Simulation summary

A vanadium-on-Al substitution in ordered In0.25Al0.75P (space group P-43m) (alloy with ordered site occupancies) was studied in HSE (remark: this method missed its lab check on levels), where its emission FWHM at 300 K for hole capture in charge state -1 equals 0.25 eV.
an added Cu atom in organosilicate glass (SiCOH), methyl-to-silicon ratio 2:3 (q = 0, mean over supercells) was studied in r2SCAN+rVV10 on r2SCAN geometries (remark: not checked against measurements; the glass is a bond-switching model; charge or spin leaves the guest in some cells; a lower path may be missing), where its barrier to diffuse 10 Å from its lowest-energy site equals 1.03 eV.
Within DD-PBE0 on HSE06 geometries, a Be_C center in cubic diamond (C) (q = +1, S = 3/2, approximately Td symmetry) is found to have a total spin-up minus spin-down population of the Be atoms of 0.31 electrons and a total spin-up minus spin-down population of the C atoms of 2.69 electrons.
Within r2SCAN ΔSCF, the metal atom (of those within 4 Å) whose 1s level changes most at an O vacancy (charge +2) in a-In-Zn-O (cation ratio In:Zn = 2:1) (remark: not checked against measurements; a learned potential made the glass; without the cell's charged background, about 0.2 eV higher per unit of positive charge; some sites include a lasting rearrangement of the glass) is found to have a Zn 2p XPS binding-energy shift from the element's average in the defect-free film (mean over 11 Zn-occupied sites) of 0.31 eV, a Zn 2p BE shift vs. the defect-free film's Zn mean (lowest of 11 Zn sites) of -0.20 eV, a shift in Zn 2p core-electron binding energy (ΔCEBE) from the Zn average of the film without defects, maximum of 11 zinc sites of 0.72 eV, an average Zn 2p chemical shift for zinc bonded to 3 O (5 sites, relative to the mean zinc binding energy in the defect-free film) of 0.59 eV and an average Zn 2p chemical shift for zinc bonded to 4 O (5 sites, relative to the mean zinc binding energy in the defect-free film) of 0.12 eV.
Within r2SCAN+rVV10, ZrN(100) slab, initially bare, with H surface coverage of 28.6 atoms per square nanometre (A = 0.84 nm² per surface cell) (remark: a rebuilt layer, which a real surface needn't reach; from a provisional projection) is found to have a ⟨ICOHP⟩ of intact N–Zr back bonds before modification (lifted surface N bearing 2 added H) of -3.57 eV and a post-modification average ICOHP of the intact back-bonds to Zr from a raised surface N coordinated to 2 added H of -3.82 eV.
Within r²SCAN, a Mg_i center in diamond cubic Si (charge +1, Td symmetry, atom: the defect's Mg, with 10 Si as neighbours) (remark: a nearby empty level may soften the modes too much; may depend on the cell's size and k-points) is found to have an Einstein frequency along the stiffest axis (all other atoms fixed) of 317 1/cm, a middle principal Einstein frequency of the atom with the rest of the lattice held fixed of 314 1/cm and a lowest principal Einstein frequency of the atom with the rest of the lattice held fixed of 313 1/cm.
The etch step (*O)2SiF2 + CH3F(g) → (*O)SiF3 + *OCH3 (CH3F breaking the Si-O back bond; once the site has reacted with 1 HF) on amorphous SiO2 surface with 4.1 fluorine atoms per square nanometer (reacting Si: initial d(Si-F) = 1.56, 1.57 Å, d(Si-O) = 1.60, 1.60 Å, 1.60 Å bond broken, 1.45 nm² supercell) was studied in r2SCAN+rVV10 (remark: this method missed its lab check on barriers; one patch of a glass that a learned potential made; one site of one small amorphous model; the surface is metastable, as it has a lower form), where its activation energy from the adsorbed state equals 2.30 eV, its transition state energy ETS referenced to the free reactants equals 1.95 eV, its energy barrier for the reverse reaction equals 2.48 eV and its overall activation energy (maximum energy increase from any state to any subsequent state) equals 2.30 eV.
An In atom (with a share of the trapped electrons; neighbours O at 2.19, 2.20 and 2.26 Å; nearest metal Zn at 2.61 Å; 2.71 Å from the defect) at interstitial H (charge -1; as a hydroxyl; nearest metals Ga at 2.4 Å, In at 2.5 Å, Ga at 2.7 Å, Zn at 2.7 Å and In at 2.7 Å) in amorphous mixed oxide of indium, gallium and zinc in the atomic proportions 2:1:1 was studied in LAK on r2SCAN geometries (remark: such values missed their lab check, which had only other elements; a learned potential made the glass; metals trap two of the electrons, and in HSE06 such forms are almost never as stable as charge +1; includes a lasting rearrangement of the glass), where its ¹¹⁵In NQCC (C_Q) equals -375 MHz and its EFG asymmetry parameter η equals 0.15.
A Hf atom (bonded to 4 O, and to Ru of the surface) of intact adsorbed Hf(OEt)4 on clean Ru(0001) (surface concentration Γ = 0.63 nm⁻²) was studied in RPBE ΔSCF on r2SCAN+rVV10 geometries (remark: not checked against measurements; less sure for a transition metal in a compound), where its core-level Hf 4f7/2 binding-energy shift (relative to Hf bonded to 4 O in gaseous Hf(OEt)4, after adding the adsorbate-free surface's work function) equals -1.07 eV.
Within rev-vdW-DF2//r2SCAN+rVV10, the etch step *SnBr + HBr(g) → *SnBr-Br + H (on 1 O) (HBr splitting its H-Br bond; once the site has reacted with 1 HBr) on clean rutile-type SnO2(110) (1.29 nm² slab model) (remark: not checked against measurements; sensitive to the slab's thickness) is found to have a pre-reaction adsorption energy (negative = favorable) of -0.34 eV.
A C atom (in C6H16NSi; bonded to 3 H and C; one of 4 alike) of reacted SiH3(NiPr2) (split into C6H16NSi (on O) and H (on Zn)) on hydroxylated w-ZnO(0001) with a bridging OH coverage of 5.6 nm⁻² (surface concentration Γ = 0.92 nm⁻²) was studied in r2SCAN+rVV10 (remark: the slab has an unscreened polarization field; other products may be lower), where its carbon–hydrogen bond length equals 1.09 Å, its bond length d(C-C) equals 1.53 Å and its vertical offset Δz from the highest non-H atom of the pre-adsorption surface equals 3.9 Å.
Within LC-ωPBE-D3(BJ)/SMD//B3LYP-D4, the Hf–O cleavage reaction Hf(OSiH3)2(OH)–OSiH3 + H2O2 in water (hafnium silicate cluster model, O–O bond unbroken) (pathway other than the lowest located, new ligand first coordinates at the metal center, 3 additional waters treated explicitly, 1 molar etchant) (remark: this method missed its lab check; the metal has fewer neighbors than in many solids, so may react far more easily than its film; the metal may hold too few waters; ωB97M-V's barriers on metals are below measured ones; forms with a further bridge, which can be much lower, were left out) is found to have a largest free energy barrier at 25 °C measured from the reactants or any preceding minimum of 55.9 kJ/mol.